According to PBE0-D3(BJ)/SMD//B3LYP-D4, the Ge-Ge bond oxidation of Ge(GeH$_{3}$)$_{2}$(OH)-GeH$_{3}$ (germanium cluster model) by H$_{2}$O$_{2}$ with HF in aqueous solution (3 further explicit waters, etchant at 1 mol/L, its parts already together, multistep oxidation) (remark: this method missed its lab check; ωB97M-V's barriers for Ge and SiGe are far above those from measured etch rates) has an overall free-energy barrier ΔG‡ (25 °C, largest climb from the reactants or any earlier minimum) of 128.3 kJ mol⁻¹ and a log10 of the pseudo-first-order Eyring rate constant per bond in s⁻¹ at 25 °C and 1 mol/L preassociated etchant of -9.7. At the PBE0-D3(BJ)/SMD//B3LYP-D4 level, the aqueous oxidation of the Si-Si bond of SiH-Si at a corner of a ten-atom cage cut from silicon and capped with H, as on a (111) face (a cluster model of silicon) by H2O2 with F⁻ (3 further explicit waters, etchant at 1 mol/L, its parts already together, multistep oxidation) (remark: this method missed its lab check) shows an overall free-energy barrier ΔG‡ (25 °C, largest climb from the reactants or any earlier minimum) of 94.5 kJ mol⁻¹ and a log10 of the pseudo-first-order Eyring rate constant per bond in s⁻¹ at 25 °C and 1 mol/L preassociated etchant of -3.8. According to ωB97M-V/SMD//B3LYP-D4, the splitting of the germanium model compound Ge(OH)$_{2}$F-GeH$_{3}$ at the Ge-Ge bond by the OH⁻ anion in water (3 further explicit waters, etchant at 1 mol/L, associative path) (remark: this method missed its lab check; ωB97M-V's barriers for Ge and SiGe are far above those from measured etch rates) has an overall free-energy barrier ΔG‡ (25 °C, largest climb from the reactants or any earlier minimum) of 89.7 kJ mol⁻¹, a log10(k$_{Eyring}$/s⁻¹) per bond at 25 °C with 1 mol/L etchant of -2.9 and a log_10 of the second-order transition-state theory rate constant per bond in M⁻¹ s⁻¹ (25 °C, dilute limit) of 0.2. According to PBE0-D3(BJ)/SMD//B3LYP-D4, the aqueous cleavage of the Zr-O bond of Zr(OH)$_{3}$-OZr(OH)$_{3}$ (a cluster model of ZrO$_{2}$) by oxalic acid (3 further explicit waters, etchant at 1 mol/L, a second alternative to the lowest path found, a path on which the metal first binds the new group) (remark: this method missed its lab check; the vibrations don't confirm a saddle; the metal has fewer neighbors than in many solids, so may react far more easily than its film; the metal may hold too few waters; ωB97M-V's barriers on metals are below measured ones; forms with a further bridge, which can be much lower, were left out) has an overall free-energy barrier ΔG‡ (25 °C, largest climb from the reactants or any earlier minimum) of 45.4 kJ mol⁻¹. At the LC-ωPBE-D3(BJ)/SMD//B3LYP-D4 level, Sc-O bond breaking by H$_{3}$PO$_{4}$(aq) in Sc$_{2}$O$_{3}$ modeled as a Sc(OH)F(H$_{2}$O)-OSc(OH)$_{2}$(H$_{2}$O) cluster (3 further explicit waters, etchant at 1 mol/L, a path on which the metal first binds the new group) (remark: this method missed its lab check; the metal has fewer neighbors than in many solids, so may react far more easily than its film; the metal may hold too few waters; ωB97M-V's barriers on metals are below measured ones; forms with a further bridge, which can be much lower, were left out) shows an overall free-energy barrier ΔG‡ (25 °C, largest climb from the reactants or any earlier minimum) of 50.1 kJ mol⁻¹ and a log10(k$_{Eyring}$/s⁻¹) per bond at 25 °C with 1 mol/L etchant of 4.0. According to ωB97M-V/SMD//B3LYP-D4, the Si etch reaction in which OH⁻(aq) accompanied by N(CH$_{3}$)$_{4}$⁺(aq) cleaves the Si-Si bond of the model cluster SiH(OH)$_{2}$-SiH$_{3}$ (3 further explicit waters, etchant at 1 mol/L, its parts already together, associative path) (remark: this method missed its lab check; rough, as its top isn't a saddle) has an overall free-energy barrier ΔG‡ (25 °C, largest climb from the reactants or any earlier minimum) of 48.5 kJ mol⁻¹ and a log10 of the pseudo-first-order Eyring rate constant per bond in s⁻¹ at 25 °C and 1 mol/L preassociated etchant of 4.3. At the r2SCAN-D4/SMD//B3LYP-D4 level, the aqueous cleavage of the In-O bond of In(OH)F(H2O)-OIn(OH)2(H2O) (a cluster model of In2O3) by H2O2 (keeping its O-O bond) (3 further explicit waters, etchant at 1 mol/L, a path on which the metal first binds the new group) (remark: this method missed its lab check; the metal has fewer neighbors than in many solids, so may react far more easily than its film; the metal may hold too few waters; ωB97M-V's barriers on metals are below measured ones; forms with a further bridge, which can be much lower, were left out) shows an overall free-energy barrier ΔG‡ (25 °C, largest climb from the reactants or any earlier minimum, even an off-pathway one) of 43.5 kJ mol⁻¹ and a log10(k$_{Eyring}$/s⁻¹) per bond at 25 °C with 1 mol/L etchant of 5.2. According to r2SCAN-D4/SMD//B3LYP-D4, the Hf(OH)$_{3}$-NHHf(OH)$_{3}$ + HF reaction in water (Hf–N cleavage, cluster model of an oxidized Hf nitride surface) (3 further explicit waters, etchant at 1 mol/L, a path on which the metal first binds the new group) (remark: this method missed its lab check; the metal has fewer neighbors than in many solids, so may react far more easily than its film; the metal may hold too few waters; ωB97M-V's barriers on metals are below measured ones; forms with a further bridge, which can be much lower, were left out) has an overall free-energy barrier ΔG‡ (25 °C, largest climb from the reactants or any earlier minimum) of 57.6 kJ mol⁻¹ and a log10(k$_{Eyring}$/s⁻¹) per bond at 25 °C with 1 mol/L etchant of 2.7. According to ωB97M-V/SMD//B3LYP-D4, germanium–fluorine bond cleavage in Ge(OH)$_{3}$-F by HF under aqueous conditions (3 further explicit waters, etchant at 1 mol/L, associative path) (remark: this method missed its lab check) has an overall free-energy barrier ΔG‡ (25 °C, largest climb from the reactants or any earlier minimum) of 25.7 kJ mol⁻¹, a log10(k$_{Eyring}$/s⁻¹) per bond at 25 °C with 1 mol/L etchant of 8.3 and a log_10 of the second-order transition-state theory rate constant per bond in M⁻¹ s⁻¹ (25 °C, dilute limit) of 8.3. According to PBE0-D3(BJ)/SMD//B3LYP-D4, the aqueous PAA + HF oxidation of the Ge–Si bond of GeH(SiH$_{3}$)$_{2}$–SiH$_{3}$, a SiGe cluster model (3 further explicit waters, etchant at 1 mol/L, its parts already together, one-step oxidation) (remark: this method missed its lab check; ωB97M-V's barriers for Ge and SiGe are far above those from measured etch rates) has an overall free-energy barrier ΔG‡ (25 °C, largest climb from the reactants or any earlier minimum) of 103.7 kJ mol⁻¹ and a log10 of the pseudo-first-order Eyring rate constant per bond in s⁻¹ at 25 °C and 1 mol/L preassociated etchant of -5.4. According to LC-ωPBE-D3(BJ)/SMD//B3LYP-D4, the Si-N cleavage reaction in silicon nitride wet etching by aqueous OH⁻ (model cluster SiF$_{3}$-NHSiH$_{3}$) (no further explicit waters, etchant at 1 mol/L, associative path) (remark: this method missed its lab check; with so few waters the barrier may be far off; ωB97M-V's Si-N barriers are far below those from measured etch rates) has an overall free-energy barrier ΔG‡ (25 °C, largest climb from the reactants or any earlier minimum) of 115.8 kJ mol⁻¹ and a log10(k$_{Eyring}$/s⁻¹) per bond at 25 °C with 1 mol/L etchant of -7.5. According to ωB97M-V/SMD//B3LYP-D4, the aqueous oxidation of the Si-H bond of SiH(CH3)2-H (a cluster model of hydrogen-rich SiC or SiCO) by H2O2 (3 further explicit waters, etchant at 1 mol/L, one-step oxidation) (remark: this method missed its lab check) has an overall free-energy barrier ΔG‡ (25 °C, largest climb from the reactants or any earlier minimum) of 147.8 kJ mol⁻¹, a log10(k$_{Eyring}$/s⁻¹) per bond at 25 °C with 1 mol/L etchant of -13.1 and a log_10 of the second-order transition-state theory rate constant per bond in M⁻¹ s⁻¹ (25 °C, dilute limit) of -13.1. According to ωB97M-V/C-PCM//B3LYP-D4, OH⁻-mediated Ge–Si bond scission in the SiGe model cluster GeH$_{2}$(SiH$_{3}$)-SiH$_{3}$ in water (no further explicit waters, etchant at 1 mol/L, direct path with no adduct) (remark: this method missed its lab check; with so few waters the barrier may be far off; ωB97M-V's barriers for Ge and SiGe are far above those from measured etch rates) has an overall free-energy barrier ΔG‡ (25 °C, largest climb from the reactants or any earlier minimum) of 54.1 kJ mol⁻¹ and a log10(k$_{Eyring}$/s⁻¹) per bond at 25 °C with 1 mol/L etchant of 3.3. According to PBE0-D3(BJ)/SMD//B3LYP-D4, the aqueous-phase reaction Si(CF$_{3}$)(OH)$_{2}$-OSiH$_{3}$ + H$_{3}$PO$_{4}$ breaking the Si-O bond (cluster model of a low-k film or silane monolayer) (3 further explicit waters, etchant at 1 mol/L, associative path) (remark: this method missed its lab check) has an overall free-energy barrier ΔG‡ (25 °C, largest climb from the reactants or any earlier minimum) of 50.7 kJ mol⁻¹ and a log10(k$_{Eyring}$/s⁻¹) per bond at 25 °C with 1 mol/L etchant of 3.9. According to ωB97M-V/C-PCM//B3LYP-D4, the aqueous cleavage of the Ge-Ge bond of Ge(OH)2-Ge on an edge of a ten-atom cage cut from germanium and capped with H, as on a (100) face (a cluster model of germanium) by HF2⁻ (3 further explicit waters, etchant at 1 mol/L, an alternative to the lowest path found, direct path with no adduct) (remark: this method missed its lab check; ωB97M-V's barriers for Ge and SiGe are far above those from measured etch rates) has an overall free-energy barrier ΔG‡ (25 °C, largest climb from the reactants or any earlier minimum) of 112.4 kJ mol⁻¹. According to ωB97M-V/C-PCM//B3LYP-D4, the Si-Si bond of the SiGe cluster model SiF$_{3}$-Si(GeH$_{3}$)$_{3}$ undergoing oxidation by HO$_{2}$⁻ in aqueous solution (3 further explicit waters, etchant at 1 mol/L, multistep oxidation) (remark: this method missed its lab check; another path, with a much lower barrier, may be taken instead) has an overall free-energy barrier ΔG‡ (25 °C, largest climb from the reactants or any earlier minimum) of 37.6 kJ mol⁻¹ and a log10(k$_{Eyring}$/s⁻¹) per bond at 25 °C with 1 mol/L etchant of 6.2. At the ωB97M-V/SMD//B3LYP-D4 level, the Si–O bond-breaking step in the wet etching of SiO$_{2}$ (modeled by the Si(OSiH$_{3}$)(OH)F-OSiH$_{3}$ cluster) by aqueous HO$_{2}$⁻ with retention of the etchant's O–O bond (3 further explicit waters, etchant at 1 mol/L, associative path) (remark: this method missed its lab check) shows an overall free-energy barrier ΔG‡ (25 °C, largest climb from the reactants or any earlier minimum) of 67.7 kJ mol⁻¹, a log10(k$_{Eyring}$/s⁻¹) per bond at 25 °C with 1 mol/L etchant of 0.9 and a log_10 of the second-order transition-state theory rate constant per bond in M⁻¹ s⁻¹ (25 °C, dilute limit) of 5.8. According to PBE0-D3(BJ)/SMD//B3LYP-D4, the aqueous cleavage of the Zr-O bond of Zr(OH)F2-OZr(OH)3 (a cluster model of ZrO2) by H3PO4 (3 further explicit waters, etchant at 1 mol/L, an alternative to the lowest path found, a path on which the metal first binds the new group) (remark: this method missed its lab check; the metal has fewer neighbors than in many solids, so may react far more easily than its film; the metal may hold too few waters; ωB97M-V's barriers on metals are below measured ones; forms with a further bridge, which can be much lower, were left out) has an overall free-energy barrier ΔG‡ (25 °C, largest climb from the reactants or any earlier minimum) of 53.8 kJ mol⁻¹. At the ωB97M-V/SMD//B3LYP-D4 level, the reaction Si(OH)$_{3}$-OH + H$_{3}$PO$_{4}$ + H$_{3}$O⁺ (Si–O cleavage, aq) (3 further explicit waters, etchant at 1 mol/L, its parts already together, an alternative to the lowest path found, associative path) (remark: this method missed its lab check) shows an overall free-energy barrier ΔG‡ (25 °C, largest climb from the reactants or any earlier minimum) of 65.2 kJ mol⁻¹. According to ωB97M-V/SMD//B3LYP-D4, hydrolytic cleavage of the zinc–tellurium bond of the ZnTe model compound Zn(OH)(H$_{2}$O)$_{2}$-TeH by H2O in an aqueous medium (3 further explicit waters, in pure water, hydrolysis) (remark: this method missed its lab check; the vibrations don't confirm a saddle; the metal has fewer neighbors than in many solids, so may react far more easily than its film; the metal may hold too few waters; ωB97M-V's barriers on metals are below measured ones) has an overall free-energy barrier ΔG‡ (25 °C, largest climb from the reactants or any earlier minimum) of 47.3 kJ mol⁻¹ and a log10 of the Eyring rate constant per bond (s⁻¹) in pure water at 25 °C of 4.5. According to ωB97M-V/SMD//B3LYP-D4, the Si-N bond-breaking reaction in wet etching of silicon nitride (modeled as a SiH(OH)$_{2}$-NHSiH$_{3}$ cluster) by aqueous OH⁻ with N(CH$_{3}$)$_{4}$⁺ (3 further explicit waters, etchant at 1 mol/L, its parts already together, associative path) (remark: this method missed its lab check; ωB97M-V's Si-N barriers are far below those from measured etch rates) has an overall free-energy barrier ΔG‡ (25 °C, largest climb from the reactants or any earlier minimum) of 61.2 kJ mol⁻¹ and a log10 of the pseudo-first-order Eyring rate constant per bond in s⁻¹ at 25 °C and 1 mol/L preassociated etchant of 2.1. According to LC-ωPBE-D3(BJ)/SMD//B3LYP-D4, the aqueous cleavage of the Ge-N bond of Ge(OH)3-NHGeH3 (a cluster model of germanium oxynitride) by H2O2 (keeping its O-O bond) (3 further explicit waters, etchant at 1 mol/L, an alternative to the lowest path found, associative path) (remark: this method missed its lab check) has an overall free-energy barrier ΔG‡ (25 °C, largest climb from the reactants or any earlier minimum) of 68.1 kJ mol⁻¹. According to LC-ωPBE-D3(BJ)/SMD//B3LYP-D4, the aqueous-phase Si–O bond-breaking reaction between H$_{3}$PO$_{4}$ and Si(OH)$_{3}$-OH (4 further explicit waters, etchant at 1 mol/L, an alternative to the lowest path found, associative path) (remark: this method missed its lab check) has an overall free-energy barrier ΔG‡ (25 °C, largest climb from the reactants or any earlier minimum) of 70.2 kJ mol⁻¹. According to LC-ωPBE-D3(BJ)/SMD//B3LYP-D4, Si-O bond breaking by H$_{3}$PO$_{4}$(aq) in SiO$_{2}$ modeled as a Si(OH)$_{3}$-OSi(OH)$_{3}$ cluster (6 further explicit waters, etchant at 1 mol/L, an alternative to the lowest path found, associative path) (remark: this method missed its lab check) has an overall free-energy barrier ΔG‡ (25 °C, largest climb from the reactants or any earlier minimum) of 72.8 kJ mol⁻¹. At the ωB97M-V/SMD//B3LYP-D4 level, Si–O bond cleavage in the silicon oxynitride cluster model Si(NH$_{2}$)(OH)$_{2}$-OSiH$_{3}$ by H$_{3}$PO$_{4}$ in aqueous solution (3 further explicit waters, etchant at 1 mol/L, an alternative to the lowest path found, associative path) (remark: this method missed its lab check; rough, as a constrained structure stands in for a saddle) shows an overall free-energy barrier ΔG‡ (25 °C, largest climb from the reactants or any earlier minimum) of 70.9 kJ mol⁻¹. According to LC-ωPBE-D3(BJ)/SMD//B3LYP-D4, the silicon nitride wet-etch step in which water, aided by HF, cleaves the Si-N bond of the model cluster Si(NHSiH$_{3}$)$_{2}$F-NHSiH$_{3}$ in aqueous solution (3 further explicit waters, etchant at 1 mol/L, associative path) (remark: this method missed its lab check; another of the molecules may react from a side branch more easily; ωB97M-V's Si-N barriers are far below those from measured etch rates) has an overall free-energy barrier ΔG‡ (25 °C, largest climb from the reactants or any earlier minimum) of 58.2 kJ mol⁻¹. According to r2SCAN-D4/SMD//B3LYP-D4, Si–Ge bond cleavage in Si(OH)$_{3}$-Ge(GeH$_{3}$)$_{3}$ (a cluster model of SiGe) by F⁻ in aqueous solution (3 further explicit waters, etchant at 1 mol/L, associative path) (remark: this method missed its lab check; ωB97M-V's barriers for Ge and SiGe are far above those from measured etch rates) has an overall free-energy barrier ΔG‡ (25 °C, largest climb from the reactants or any earlier minimum) of 38.3 kJ mol⁻¹ and a log10(k$_{Eyring}$/s⁻¹) per bond at 25 °C with 1 mol/L etchant of 6.1. At the ωB97M-V/SMD//B3LYP-D4 level, Si-Ge bond breaking by acid hydrolysis (H$_{3}$O⁺, aqueous) in the SiH(GeH$_{3}$)$_{2}$-GeH$_{3}$ cluster model of SiGe (3 further explicit waters, etchant at 1 mol/L, direct path with no adduct) (remark: this method missed its lab check; probably too high, as the hydronium must stay beside the bond; ωB97M-V's barriers for Ge and SiGe are far above those from measured etch rates) shows an overall free-energy barrier ΔG‡ (25 °C, largest climb from the reactants or any earlier minimum) of 170.9 kJ mol⁻¹, a log10(k$_{Eyring}$/s⁻¹) per bond at 25 °C with 1 mol/L etchant of -17.1 and a log_10 of the second-order transition-state theory rate constant per bond in M⁻¹ s⁻¹ (25 °C, dilute limit) of -17.1. According to ωB97M-V/SMD//B3LYP-D4, the silicon nitride wet-etch step in which water, aided by NH$_{3}$, cleaves the Si-N bond of the model cluster Si(NH$_{2}$)$_{2}$(OH)-NH$_{2}$ in aqueous solution (3 further explicit waters, etchant at 1 mol/L, direct path with no adduct) (remark: this method missed its lab check; ωB97M-V's Si-N barriers are far below those from measured etch rates) has an overall free-energy barrier ΔG‡ (25 °C, largest climb from the reactants or any earlier minimum) of 58.9 kJ mol⁻¹, a log10(k$_{Eyring}$/s⁻¹) per bond at 25 °C with 1 mol/L etchant of 2.5 and a log_10 of the second-order transition-state theory rate constant per bond in M⁻¹ s⁻¹ (25 °C, dilute limit) of 2.5. According to LC-ωPBE-D3(BJ)/SMD//B3LYP-D4, the aqueous cleavage of the Si-O bond of Si(OH)2-O in the ring Si(OH)2O(SiH2O)3 (a cluster model of SiO2) by HF with HCl (3 further explicit waters, etchant at 1 mol/L, its parts already together, associative path) (remark: this method missed its lab check) has an overall free-energy barrier ΔG‡ (25 °C, largest climb from the reactants or any earlier minimum) of 58.4 kJ mol⁻¹ and a log10 of the pseudo-first-order Eyring rate constant per bond in s⁻¹ at 25 °C and 1 mol/L preassociated etchant of 2.6. At the ωB97M-V/SMD//B3LYP-D4 level, the oxidative reaction of H$_{2}$O$_{2}$ with the Si–H bond of the silicon model cluster Si(SiH$_{3}$)$_{3}$–H in aqueous medium (2 further explicit waters, etchant at 1 mol/L, an alternative to the lowest path found, one-step oxidation) (remark: this method missed its lab check; a closed shell was kept, though an open one is lower; probably too high, as this functional overestimates saddles with a long O-O bond) shows an overall free-energy barrier ΔG‡ (25 °C, largest climb from the reactants or any earlier minimum) of 177.2 kJ mol⁻¹. At the ωB97M-V/SMD//B3LYP-D4 level, the aqueous oxidation of the Ge-Ge bond of GeH2(OH)-GeH3 (a cluster model of germanium) by H2O2 with NH3 (3 further explicit waters, etchant at 1 mol/L, its parts already together, an alternative to the lowest path found, multistep oxidation) (remark: this method missed its lab check; ωB97M-V's barriers for Ge and SiGe are far above those from measured etch rates) shows an overall free-energy barrier ΔG‡ (25 °C, largest climb from the reactants or any earlier minimum) of 118.3 kJ mol⁻¹.